Computed values

Task: estimate the PBEsol + Landauer transport result for ruthenium substituting for Sc at the Σ11 (113)[1-10] symmetric tilt grain boundary in L1₂ Al₃Sc (0.9 solute atoms per nm²) (remark: the same calculation in r2SCAN missed its lab check on pure metals' clean boundaries; may not be converged).
Answer: RA_doped − RA_clean 0.010 fΩ m², areal resistance 1.72 fΩ m², ⟨R⟩, average electron reflection probability 49.8 % and Landauer conductance per unit area 0.2886 ×10¹⁵ S/m²

Task: estimate the PBEsol + Landauer transport result for W at the Σ3 (111)[1-10] symmetric tilt grain boundary (coherent twin) in fcc Ir (substituting for Ir, 1.3 solute atoms per nm²) (remark: the same calculation in r2SCAN missed its lab check on pure metals' clean boundaries; may not be converged).
Answer: RA_doped − RA_clean 0.0687 fΩ m², areal resistance 0.165 fΩ m², ⟨R⟩, average electron reflection probability 24.0 % and Landauer conductance per unit area 1.455 ×10¹⁵ S/m²

Q: What does LAK + Landauer transport give for Cl solute at the Σ = 27 (115)[1-10] symmetrical tilt boundary in face-centred cubic Cu (substituting for Cu, 3.01 solute atoms per nm²) (remark: the same calculation in r2SCAN missed its lab check on pure metals' clean boundaries; may depend on the cell's size; the solute changed the boundary's structure; may not be converged)?
A: The RA_doped − RA_clean is 0.308 fΩ m², the areal resistance is 0.432 fΩ m², the ⟨R⟩, average electron reflection probability is 32.8 % and the Landauer conductance per unit area is 0.7577 ×10¹⁵ S/m².

Q: What does PBEsol + Landauer transport give for N at the coherent Σ3 (112)[1-10] twin STGB of W (bcc) (interstitial, 1.36 solute atoms per nm²) (remark: the same calculation in r2SCAN missed its lab check on pure metals' clean boundaries; the functionals differ widely on the added resistance; may not be converged)?
A: The RA_doped − RA_clean is 0.027 fΩ m², the areal resistance is 0.992 fΩ m², the ⟨R⟩, average electron reflection probability is 47.7 % and the Landauer conductance per unit area is 0.4814 ×10¹⁵ S/m².

Task: estimate the PBEsol + Landauer transport result for interstitial nitrogen in the asymmetric Σ75 52.2° grain boundary (3 -4 0)/(2 -11 10) of body-centred cubic molybdenum (site ranked 104 of 147 from the most stable by a learned potential, 0.67 solute atoms per nm²) (remark: the same calculation in r2SCAN missed its lab check on pure metals' clean boundaries).
Answer: RA_doped − RA_clean 0.054 fΩ m², areal resistance 0.960 fΩ m², mean electron reflection probability for incidence from the (3 -4 0) grain 54.2 %, mean electron reflection probability for incidence from the (2 -11 10) grain 53.5 % and Landauer conductance per unit area 0.5609 ×10¹⁵ S/m²

Q: What does r2SCAN + Landauer transport give for Si substituting for Al at the Σ5 (310)[001] symmetric tilt grain boundary in θ-CuAl2 (2.2 solute atoms per nm²) (remark: this method missed its lab check on pure metals' clean boundaries; may include another fault beside the boundary; may not be converged)?
A: The RA_doped − RA_clean is 0.063 fΩ m², the areal resistance is 0.565 fΩ m², the ⟨R⟩, average electron reflection probability is 34.4 % and the Landauer conductance per unit area is 0.6075 ×10¹⁵ S/m².

Task: estimate the PBEsol + Landauer transport result for RuAl (CsCl-type) Σ7(321)[-111] STGB with Ni substituted for Ru (1.0 solute atoms per nm²) (remark: the same calculation in r2SCAN missed its lab check on pure metals' clean boundaries; may not be converged).
Answer: RA_doped − RA_clean -0.15 fΩ m², areal resistance 0.919 fΩ m², ⟨R⟩, average electron reflection probability 55.7 % and Landauer conductance per unit area 0.6057 ×10¹⁵ S/m²

Task: estimate the PBEsol + Landauer transport result for Mn substituting for Si at the (113) twin boundary in C54 TiSi₂ (1.4 solute atoms per nm², with a the shortest axis and c the longest) (remark: the same calculation in r2SCAN missed its lab check on pure metals' clean boundaries; the solute changed the boundary's structure; may not be converged).
Answer: RA_doped − RA_clean 0.31 fΩ m², areal resistance 1.97 fΩ m², ⟨R⟩, average electron reflection probability 54.1 % and Landauer conductance per unit area 0.2753 ×10¹⁵ S/m²

Q: What does LAK + Landauer transport give for B_i at the (111) twin boundary in NiSi (MnP structure) (0.88 solute atoms per nm²) (remark: the same calculation in r2SCAN missed its lab check on pure metals' clean boundaries; may not be converged)?
A: The RA_doped − RA_clean is -0.040 fΩ m², the areal resistance is 1.58 fΩ m², the ⟨R⟩, average electron reflection probability is 49.0 % and the Landauer conductance per unit area is 0.3097 ×10¹⁵ S/m².

Q: What does LAK + Landauer transport give for Zn at the Σ11 (113)[1-10] STGB in fcc Al (substituting for Al, 7.56 solute atoms per nm²) (remark: the same calculation in r2SCAN missed its lab check on pure metals' clean boundaries; may not be converged)?
A: The RA_doped − RA_clean is 0.061 fΩ m², the areal resistance is 0.421 fΩ m², the ⟨R⟩, average electron reflection probability is 37.2 % and the Landauer conductance per unit area is 0.8837 ×10¹⁵ S/m².